Simulation summary

r²SCAN gives an extra W atom in porous organosilicate glass (SiCOH) with two methyl groups to three Si (charge state +1, averaged over the lowest-energy site in each cell) (remark: this method missed its lab check; the glass is a bond-switching model) a minimum interatomic distance to W of 1.68 Å.